S [I4/mmm]; LDA; min. optical phonon freq. at Γ (imag. as negative) 196.7 cm⁻¹
GaAl2P3 [P3m1]; r2SCAN; min. optical phonon freq. at Γ (imag. as negative) 87.44 cm⁻¹
Ag2Hg2TiS4 [I-42m]; r2SCAN; min. optical phonon freq. at Γ (imag. as negative) -58.64 cm⁻¹
Ag5Li3 [P4/mmm]; PET-MAD-S 1.6 (machine-learned potential); min. optical phonon freq. at Γ (imag. as negative) 40.01 cm⁻¹